Calculated properties

wurtzite GaN (space group P63mc), As incorporated on the Ga sublattice, net spin 1 μB at charge +1 and 0 μB at charge 0 by DD-r²SCAN + one-dimensional multiphonon theory with HSE06 coupling (remark: one charge is never the lowest (negative U); from an extrapolated curve; such values missed their lab check badly, and real capture can be far faster) => direct multiphonon capture cross-section at 300 K (hole capture at charge 0) 2.5e-21 cm²
sapphire (Al2O3), interstitial Ir atom, net spin 1 μB at charge 0 and 0 μB at charge -1, in a metastable form at charge 0 by r²SCAN + one-dimensional multiphonon theory with HSE06 coupling (remark: one charge is never the lowest (negative U); such values missed their lab check badly, and real capture can be far faster) => direct multiphonon capture cross-section at 300 K (electron capture at charge 0) 1.6e-18 cm²
4H-SiC, complex of F incorporated on the C sublattice and a Si vacancy, on the hexagonal site of C and the quasi-cubic site of Si, net spin 1 μB at charge 0 and 0 μB at charge -1 by HSE06 + one-dimensional multiphonon theory (remark: the carrier changes its orbital on the way; such values missed their lab check badly, and real capture can be far faster) => direct multiphonon capture cross-section at 300 K (electron capture at charge 0) 4.5e-19 cm², direct multiphonon capture cross-section at 150 K (electron capture at charge 0) 4.4e-19 cm², direct multiphonon capture cross-section at 450 K (electron capture at charge 0) 6.5e-19 cm², direct multiphonon capture coefficient at 300 K (electron capture at charge 0) 8.9e-12 cm³/s, activation energy of the capture cross-section near 300 K (electron capture at charge 0) 0.01 eV
diamond cubic Si (space group Fd-3m), Sn on Si's site next to interstitial Si, net spin 0 μB at charge +2 and 1 μB at charge +1 by DD-r²SCAN + one-dimensional multiphonon theory with HSE06 coupling (remark: one charge is never the lowest (negative U); the carrier changes its orbital on the way; such values missed their lab check badly, and real capture can be far faster) => direct multiphonon capture cross-section at 300 K (hole capture at charge +1) 2.3e-18 cm²
o-HfO2 (space group Pca21), Ta incorporated on the Hf sublattice, net spin 1 μB at charge -4 and 0 μB at charge -5 by HSE06 + one-dimensional multiphonon theory (remark: an unsure charge correction; the repulsion is overstated; such values missed their lab check badly, and real capture can be far faster) => direct multiphonon capture cross-section at 300 K (electron capture at charge -4) 7e-23 cm², direct multiphonon capture cross-section at 450 K (electron capture at charge -4) 7.3e-22 cm², direct multiphonon capture coefficient at 300 K (electron capture at charge -4) 5.9e-16 cm³/s, activation energy of the capture cross-section near 300 K (electron capture at charge -4) 0.16 eV
HfSiO4 (space group I41/amd), interstitial H atom, net spin 1 μB at charge 0 and 0 μB at charge -1 by r²SCAN + one-dimensional multiphonon theory with HSE06 coupling (remark: one charge is never the lowest (negative U); one vibration describes it poorly; such values missed their lab check badly, and real capture can be far faster) => direct multiphonon capture cross-section at 300 K (electron capture at charge 0) 1.2e-15 cm²
InGaZnO4 (space group P2/m), S incorporated on the O sublattice, with its cations ordered, on the O site with 2 Ga + 2 Zn neighbours at a mean 1.99 Å, net spin 1 μB at charge +3 and 0 μB at charge +2, in a metastable form at charge +3 by HISS + one-dimensional multiphonon theory with HSE06 coupling (remark: one charge is never the lowest (negative U); an unsure charge correction; the repulsion is overstated; such values missed their lab check badly, and real capture can be far faster) => direct multiphonon capture cross-section at 300 K (hole capture at charge +2) 2.8e-22 cm²
monoclinic ZrO2, Te incorporated on the O sublattice, on the O site with 4 Zr neighbours at a mean 2.21 Å, net spin 0 μB at charge +4 and 1 μB at charge +3 by DD-r²SCAN + one-dimensional multiphonon theory with HSE06 coupling (remark: it has rearranged away from the named sites; one charge is never the lowest (negative U); an unsure charge correction; from an extrapolated curve; other routes probably dominate; such values missed their lab check badly, and real capture can be far faster) => direct multiphonon capture cross-section at 300 K (electron capture at charge +4) 6.4e-18 cm²
beta-Si3N4, interstitial Ag atom, net spin 1 μB at charge 0 and 0 μB at charge -1 by DD-r²SCAN + one-dimensional multiphonon theory with HSE06 coupling (remark: depends on where the coupling is taken; such values missed their lab check badly, and real capture can be far faster) => direct multiphonon capture cross-section at 300 K (electron capture at charge 0) 6.9e-17 cm²